DFT results

[r2SCAN+rVV10] YLaTeS (#160): plasmonic quality −ε1/ε2 at 633 nm = 0.67, sunlight absorbed by an opaque piece = 54 %, daylight through a 10 nm film = 65 %, width of hyperbolic range = 0.00 eV, mean interband ε2 from 800 to 2500 nm = 29